Simulation summary

formula; case; method; remark; shortest Mn-Si distance from the solute [Å]; shortest Mn-Co distance from the solute [Å]; Bader charge on the Mn solute atom [e]; Hirshfeld magnetic moment of the manganese solute [μ_B]; manganese solute atomic volume from Voronoi analysis [Å^3]
manganese substituting for cobalt at the coincidence interface between Si-terminated CoSi2(111) and N-terminated WC-type TaN(0001); most stable site, one solute atom per 0.86 nm², matched at 7:12 surface cells, rotated by 10.9°, TaN strained by -2.2% and -2.2%; DFT (r2SCAN); "an idealized interface, with no sites tried inside the TaN; a lower structure may exist; the clean interface may be only metastable"; 2.27; 2.68; -0.02; 0.24; 10.9